PBEsol on HSE06 geometries predicts that nickel replacing zinc (NiZn) in wurtzite ZnO (charge +1, spin 3/2, about C3v symmetry, nucleus: Zn with 4 O at 1.95 to 2.04 Å, 3.22 Å from the atom with the most spin, mean of 3 alike) has an eQV_zz/h (⁶⁷Zn) of 13.3 MHz and a spin density integrated over the atom's Voronoi cell of 0.008 electrons.

HSE06 gives silicon replacing gallium complexed with antisite zinc on the gallium sublattice (SiGa–ZnGa) in InGaZnO4 (indium gallium zinc oxide) (P2/m) (Ga and Zn ordered in rows, charge +1, spin 1/2, about C1 symmetry, nucleus: Zn with 4 O at 1.94 to 1.99 Å, 2.5 Å from the atom with the most spin) an eQV_zz/h (⁶⁷Zn) of -7.06 MHz, an EFG asymmetry parameter η of 0.81, a spin density integrated over the atom's Voronoi cell of 0.010 electrons, a net s-electron spin within the atom's projector augmented-wave sphere of -0.005 electrons, a p-projected spin magnetization within the atom's PAW sphere of -0.006 electrons and an integrated d spin density inside the atomic PAW sphere of 0.022 electrons.